an adlayer of NH on W(110), 1.14 nm² cell by r2SCAN+rVV10//rev-vdW-DF2 => integral formation energy per adsorbate at 12.3 nm⁻², NH3(g)/H2(g) references -1.45 eV, integral formation energy per adsorbate at 14.1 nm⁻², NH3(g)/H2(g) references -1.38 eV
CHCHCHCCH* dissociation into CHCHCHC* and CH* on the Co/Si-terminated CoSi(100) surface by RPBE//rev-vdW-DF2 (remark: not checked against measurements) => energy of reaction with all species adsorbed separately -0.05 eV
ferroelectric orthorhombic ZrO2, Ni interstitial defect (Ni_i) by DD-RSH-CAM => d_NN(Ni–O) at q = +4 1.83 Å, d_NN(Ni–O) at q = +3 1.81 Å, d_NN(Ni–O) at q = +2 1.93 Å, d_NN(Ni–O) at q = +1 1.94 Å, d_NN(Ni–O) at q = -1 1.98 Å, d_NN(Ni–O) at q = -2 1.96 Å
Ga1 In1 O4 Zn1 (space group P2/m), O vacancy (V_O), ordered cation arrangement, at the O site with 3 In and 1 Zn nearest neighbours, mean distance 2.12 Å, net magnetization 0 μB in charge state +2 and 1 μB in charge state +1, metastable structure in charge state +2 by DFT (r2SCAN) (remark: one charge is never the lowest (negative U); from an extrapolated curve; such values missed their lab check) => Franck–Condon shift d_FC in charge state +1, from the geometry of charge state +2 0.72 eV, Huang-Rhys parameter for charge state +1, from the relaxed geometry of charge state +2 38
Si dangling bond (backed by two N and one O) near the interface of SiO2 on Si3N4, 0.7 Å into the amorphous Si3N4 from interface 2, total charge 0, reaction: Si-H → bare Si + H on a nearby anion by HISS (remark: one path at one site in one model; more than one step, with one saddle converged; not checked against measurements) => E_a,fwd 2.77 eV, reverse barrier 1.96 eV
polar dissociation of an isolated RuF2 molecule to RuF⁺ and F⁻ by electron impact by r2SCAN-D4//ωB97X-D3(BJ) (remark: not checked against measurements) => thermodynamic threshold energy at 0 K 10.31 eV
reaction Ru(cymene)(chd)* → Ru(cyclo[C(C(CH3)2)CHCHC(CH3)CHCH])(chd)* + H* on Ru(0001) precovered with 3.8 NH per nm², 1.59 nm² cell, chd: 1,3-cyclohexadiene, cymene: p-cymene by rev-vdW-DF2 (remark: this method missed its lab check on clean surfaces' barriers; the barrier may be too high, as the path starts above the reactants' lowest state; any barrier to entering the layer is left out) => TS energy vs. gas-phase reactant -0.53 eV
4H-SiC (space group P6_3mc), substitutional Sr on the C site (Sr_C), lattice site of multiplicity 2 and Wyckoff letter a, bonded to 4 Si, bond lengths averaging 1.89 Å by DFT (r2SCAN) (remark: this charge state isn't settled) => d_NN(Sr–Si) at q = +2 2.54 Å, Sr off-site displacement, q = +2 0.92 Å
a-InGaZnO (In:Ga:Zn = 1:1:2), Zn atom (neighbours O at 1.84, 1.85 and 2.01 Å; nearest metal In at 2.95 Å; 2.48 Å from the defect) at an O vacancy (charge +1; the missing O was bonded to 1 In, 1 Ga and 2 Zn; nearest metals In at 1.6 Å, Zn at 2.3 Å, Zn at 2.5 Å, Ga at 2.7 Å and Zn at 3.5 Å) by DFT (r2SCAN) (remark: not checked against measurements; a learned potential made the glass; the isotropic part lacks core polarization; this form is never the stable one in HSE06) => isotropic ⁶⁷Zn hyperfine coupling constant -22.7 MHz, smallest-magnitude principal value of the ⁶⁷Zn hyperfine tensor -15.3 MHz, principal ⁶⁷Zn hyperfine coupling constant of intermediate magnitude -22.2 MHz, principal ⁶⁷Zn hyperfine coupling constant of largest magnitude -30.6 MHz
AlHMe2 adsorbed on amorphous SiO2 with 4.1 OH per nm², coverage 0.69 per nm², reacted: split into AlC2H6 (on O) and H (on Si), 1 Al-H bond opened by rev-vdW-DF2//r2SCAN+rVV10 (remark: the same calculation in r2SCAN+rVV10 missed its lab check; one small patch, and a learned potential made the glass; counts from the monomer, though the vapour can be largely dimers; the surface is metastable, as it has a lower form; other products may be lower) => adsorption energy with surface reaction, referenced to the gas-phase molecule (exothermic negative) -1.99 eV
a shorted capacitor of polar (Pca21) Hf0.5Zr0.5O2 (001) between Mo(110) electrodes, 8 cation planes thick, ordered alloy, bcc Mo strained to fit the film, abrupt single-domain model, polarization counted from cubic fluorite, with 1/2 N added for each outermost cation at its top interface, polarized away from the top interface by RPBE on r2SCAN+rVV10 geometries (remark: not checked against measurements) => out-of-plane electric field in the film (negative when opposite to the polarization) 0.1 MV/cm
the gas-phase dissociative electron attachment e⁻ + ScFCl2 → ScFCl + Cl⁻ by B2GP-PLYP-D3(BJ)//ωB97X-D3(BJ) (remark: not checked against measurements) => thermodynamic threshold energy at 0 K 1.73 eV
amorphous ternary oxide containing indium and zinc in a mole ratio of 1 to 3, O atom (neighbours Zn at 1.97 Å (which has 4 O), Zn at 2.00 Å (4 O), In at 2.08 Å (5 O), In at 2.37 Å (5 O); 2.54 Å from the defect) at an O vacancy holding two H (charge 0; as two H on metals; the missing O was bonded to 3 In and 1 Zn; nearest metals In at 2.1 Å, Zn at 2.1 Å, In at 2.2 Å, In at 2.6 Å and Zn at 2.9 Å) by HSE06 on r2SCAN geometries (remark: such values missed their lab check; a learned potential made the glass) => C_Q (e²qQ/h) of ¹⁷O -3.56 MHz, electric field gradient asymmetry parameter 0.65
reaction NH2* + NH* → NH3* + N* on N/Ti-terminated TiN(100) by harmonic transition-state theory on r2SCAN+rVV10//rev-vdW-DF2 (remark: the same calculation in rev-vdW-DF2 missed its lab check on barriers; a lower minimum than the products' lies just after the saddle) => log10 of the reverse rate constant in s⁻¹ at 300 °C, per site at unit coverages 12.0
H3O⁺-mediated Ti–O bond hydrolysis in Ti(OH)3–OTi(OH)3 (TiO2 cluster model) in aqueous solution, microsolvated by 3 additional H2O, c(etchant) = 1 mol/L, bond hydrolysis by r2SCAN-D4/SMD//B3LYP-D4 (remark: this method missed its lab check; includes the metal's uptake of water; the metal may hold too few waters; forms with a further bridge, which can be much lower, were left out) => Gibbs free energy of association of the separated reactants into the reactant complex at 25 °C -0.6 kJ/mol, ΔG‡ (Ti–O cleavage, 25 °C, vs. separated reactants) 37.5 kJ/mol, ΔG_PC relative to isolated reactants (T = 25 °C) 29.5 kJ/mol
first transition state (TS1) for breaking the Si-N bond of the Si3N4 model cluster Si(NH2)2F-NHSiH3 with NH3 in water, 3 further explicit waters, etchant at 1 mol/L, associative path; at this point: Si-O forms and H transfer by ωB97M-V/SMD//B3LYP-D4 (remark: the vibrations don't confirm a saddle) => WBI of the Si–N bond to the leaving group 0.78, net atomic charge of the silicon centre from intrinsic atomic orbitals 1.85 e, IAO charge on the leaving N -1.20 e, forming-bond Si–O Wiberg index 0.09
gaseous CH2CN⁻, singlet, anion of: cyanomethyl radical by ωB97X-D3(BJ) => ZPE 0.833 eV, lowest harmonic vibrational wavenumber 305 1/cm, maximum harmonic vibrational wavenumber 3215 1/cm
amorphous MoO3 with 4.1 OH per nm² (a model of molybdenum's native oxide), reaction O-H* + HfCl4 → O-HfCl3* + HCl, 1.46 nm² cell, gas at 10 Pa by transition-state theory on ωB97M-V//r2SCAN+rVV10 (remark: r2SCAN+rVV10 missed its lab check on sticking probabilities; one patch of a glass that a learned potential made) => Arrhenius activation energy referenced to the adsorbed state at 250 °C 0.53 eV, log10[k(250 °C)/s⁻¹] for the adsorbed precursor state reacting 7.5, log10 of the rate constant of the reverse reaction in s⁻¹ at 250 °C 10.6, log10 of the reactive uptake coefficient at 250 °C -0.6
the aqueous oxidation of the Si-Ge bond of SiH2(GeH3)-GeH3 (a cluster model of SiGe) by ClO⁻, 3 further explicit waters, etchant at 1 mol/L, multistep oxidation by ωB97M-V/C-PCM//B3LYP-D4 (remark: this method missed its lab check; the change with temperature is unreliable; ωB97M-V's barriers for Ge and SiGe are far above those from measured etch rates) => log10 k (Eyring, per bond, k in s⁻¹, 80 °C, 1 M etchant) 3.3
amorphous ZrF4, reaction ZrCl3* + F* → Zr vacancy + ZrFCl3(g) at a top Zr atom (originally bonded to 6 F), periodic surface cell, 1.39 nm² in area by HSE06-D3(BJ)//r2SCAN+rVV10 (remark: not checked against measurements; a state may be metastable; one site of one small amorphous model) => etch product desorption energy 1.88 eV
gaseous SnCl3(NiPr2), name: trichloro(diisopropylamido)tin by ωB97M-V//ωB97X-D3(BJ) (remark: the ion is at best metastable) => energy of the optimised cation relative to the vertically ionised molecule -0.54 eV
diffusion of the Si vacancy along the coincidence interface of Pnma NiSi(010) with two sheets of graphene, matched at 4:21 surface cells, rotated by 12.6°, graphene strained by 2.4% and 1% by r2SCAN+rVV10 (remark: the same calculation in r2SCAN missed its lab check; an idealized interface) => E_segr vs the same defect in bulk NiSi (<0 = bound) -1.12 eV
the gas-phase reaction Zr(OEt)4 + HF → ZrF(OEt)3 + EtOH by CCSD(T)//PBE0-D3(BJ) (remark: not checked against measurements) => heat of reaction at 298 K (ΔH, negative if exothermic) -39.4 kJ/mol
Al1 Cu1 (space group C2/m), substitutional Si on the Cu site (Si_Cu), copper site, Wyckoff 2a, monoclinic angle β = 125° by r2SCAN + defect scattering theory (remark: not checked against measurements) => orientationally averaged specific residual resistivity (dilute limit) 7.09 μΩ cm per at.%, Δρ_0,a/c in the dilute limit 8.24 μΩ cm per at.%, b-axis residual resistivity per atomic percent in the dilute limit 5.80 μΩ cm per at.%, dilute-limit defect resistivity per at.% for current along c 6.10 μΩ cm per at.%
formation of V(NH2NH)(OH)Cl3 from VOCl3 and N2H4 via gas-phase addition by ωB97X-D3(BJ) => interatomic distance of the former H–N bond in the product 3.66 Å, H–N Mayer bond order in the product (broken bond) 0.00, product V-N bond length (bond formed by the reaction) 1.90 Å, Mayer bond order of the product's new vanadium–nitrogen bond 1.64, product H-O bond length (bond formed by the reaction) 0.97 Å, Mayer bond order of the product's new hydrogen–oxygen bond 0.91
formation of MoI3* and NH2* from Mo(NH2)I3* on the Mo/N-terminated (001) facet of β-phase Mo2N by RPBE//rev-vdW-DF2 (remark: the program warned about an electronic state; close to its periodic image, so may depend on the cell's size; further bonds break past the saddle) => reaction barrier measured from the adsorbed reactant 0.98 eV
bare Rh(111), Al atom (bonded to H and 2 C, and to 3 Rh of the surface) of intact adsorbed AlHMe2, coverage 1.01 per nm² by r2SCAN ΔSCF on r2SCAN+rVV10 geometries (remark: its lab check passed, but had no case like this; its calibration, in a metal, may not carry over; at best metastable, as a reacted form is lower) => Al 2p3/2 core-level binding energy relative to E_F (calibrated against one experimental peak) 72.80 eV
non-crystalline Si3N4 with 4.3 surface NH2 and 4.3 surface NH per square nanometer, HfCl4 adsorbed on a full inhibitor layer of hexafluoroacetylacetone (enol) (bound by Hhfac + NH2* → C5HO2F6* + NH3; 1.7 per nm²), less one molecule per cell,, 1.16 nm² of surface per supercell by transition-state theory on HSE06-D3(BJ)//r2SCAN+rVV10 (remark: not checked against measurements; one patch of a glass that a learned potential made; the slab has a lower form; with estimated vibrations) => Arrhenius E_des for intact molecular desorption at 250 °C 2.02 eV, log10[k_des,mol (s⁻¹)] at 150 °C -6.6, log10[k_des,mol (s⁻¹)] at 250 °C -2.0, log10[k_des,mol (s⁻¹)] at 350 °C 1.1
P42/nmc-phase HfO2 with 6.25% W cation substitution compensated by vacancies on 3.12% of the cation sites, no applied stress, one SQS realization with cell contents Hf29W2O64 by r2SCAN+rVV10 (remark: the tetragonal cell is distorted, and is tetragonal only on average; the cell is held, and may deform if free) => mean Z* of W 6.50 e, mean Z* of Hf 5.25 e, mean Z* of O -2.58 e
H2O(a) + I(a) → HI(a) + OH(a) on Al3Ti(110) (Al-terminated) by optB88-vdW//rev-vdW-DF2 (remark: the same calculation in rev-vdW-DF2 missed its lab check; a lower minimum lies just before the saddle) => activation energy relative to the separately adsorbed reactants 0.58 eV
wurtzite GaN (space group P63mc), Si on Ga's site next to a vacancy of Ga, charge +1, spin 3/2, about C1 symmetry, nucleus: Ga with 4 N at 1.93 to 1.94 Å, 1.94 Å from the atom with the most spin by hybrid DFT (HSE06) (remark: a state with opposed spins is lower; the ground state is unsure; the isotropic part lacks core polarization) => ⁶⁹Ga isotropic hyperfine coupling -32.5 MHz, ⁶⁹Ga anisotropic hyperfine parameter b (A∥ = a + 2b) 1.04 MHz
isolated neutral Li–S atom pair, pair energy minus the sum of the isolated-atom energies, lowest state found by scalar-relativistic Hartree-Fock (remark: not checked against measurements) => potential energy of interaction with the atoms 1.2 Å apart 8.604 eV, potential energy of interaction with the atoms 1.3 Å apart 5.359 eV, potential energy of interaction with the atoms 1.4 Å apart 3.016 eV, potential energy of interaction with the atoms 1.5 Å apart 1.371 eV, potential energy of interaction with the atoms 1.6 Å apart 0.251 eV